Calculated properties

[r²SCAN] cubic Cd4Te3Se (#215): electron-phonon contribution to the band gap temperature coefficient at 300 K (fixed lattice) = -0.26 meV/K, electron-phonon zero-point renormalization of the band gap (fixed lattice) = -37 meV, vibrational correction to the static bandgap at 300 K without lattice expansion = -98 meV
[r2SCAN with spin–orbit coupling] tetragonal lutetium aluminum oxide (LuAlO3) (#140), electrons in the conduction band: Seebeck coefficient (1e+18 cm⁻³ doping, 600 K) = -541 μV/K, Seebeck coefficient (1e+19 cm⁻³ doping, 600 K) = -344 μV/K, Seebeck coefficient (1e+20 cm⁻³ doping, 600 K) = -160 μV/K, Seebeck coefficient (1e+21 cm⁻³ doping, 600 K) = -44 μV/K
[HSE06 with spin–orbit coupling] SrYScTe4 (P2/m): intrinsic conductivity normalised by the scattering time τ along the axis of highest σ at 600 K = 0.0045 ×10¹⁸ per Ω m s, intrinsic conductivity normalised by the scattering time τ along the axis of highest σ at 900 K = 0.089 ×10¹⁸ per Ω m s, undoped conductivity-to-relaxation-time ratio in the second most conductive principal direction at 600 K = 0.0037 ×10¹⁸ per Ω m s, undoped conductivity-to-relaxation-time ratio in the second most conductive principal direction at 900 K = 0.073 ×10¹⁸ per Ω m s, intrinsic conductivity per relaxation time σ/τ at 600 K along the least conductive axis = 0.0015 ×10¹⁸ per Ω m s, intrinsic conductivity per relaxation time σ/τ at 900 K along the least conductive axis = 0.032 ×10¹⁸ per Ω m s
[PBEsol+U] triclinic SrV3(BO3)4 (#1) (remark: signs depend on the cell's orientation): piezoelectric modulus d11 = -0.6 pC/N, piezoelectric modulus d12 = -3.1 pC/N, piezoelectric modulus d13 = 0.0 pC/N, piezoelectric modulus d14 = -2.0 pC/N, piezoelectric modulus d15 = 0.4 pC/N, piezoelectric modulus d16 = -8.3 pC/N
[HSE06 with spin–orbit coupling] monoclinic PbTi(PO4)2 (#15), electrons in the conduction band: Seebeck coefficient (1e+18 cm⁻³ doping, 900 K) = -807 μV/K, Seebeck coefficient (1e+19 cm⁻³ doping, 900 K) = -608 μV/K, Seebeck coefficient (1e+20 cm⁻³ doping, 900 K) = -410 μV/K, Seebeck coefficient (1e+21 cm⁻³ doping, 900 K) = -211 μV/K
[HSE06 with spin–orbit coupling] hexagonal strontium copper antimonide (SrCuSb) (#194), electrons in the conduction band: Seebeck coefficient (1e+18 cm⁻³ doping, 600 K) = 72 μV/K, Seebeck coefficient (1e+19 cm⁻³ doping, 600 K) = -185 μV/K, Seebeck coefficient (1e+20 cm⁻³ doping, 600 K) = -328 μV/K, Seebeck coefficient (1e+21 cm⁻³ doping, 600 K) = -155 μV/K
[r2SCAN+U] monoclinic calcium nickel oxide (CaNi2O4) (#13), T = 600 K: phonon thermal conductivity along the a axis = 3.6 W/(m·K), lattice thermal conductivity along the b axis = 5.2 W/(m·K), κ_lat (c axis) = 3.2 W/(m·K)
[r2SCAN with spin–orbit coupling] spinel MgSc2S4, mobile holes (h⁺): Seebeck coefficient (1e+18 cm⁻³ doping, 900 K) = 746 μV/K, Seebeck coefficient (1e+19 cm⁻³ doping, 900 K) = 548 μV/K, Seebeck coefficient (1e+20 cm⁻³ doping, 900 K) = 352 μV/K, Seebeck coefficient (1e+21 cm⁻³ doping, 900 K) = 168 μV/K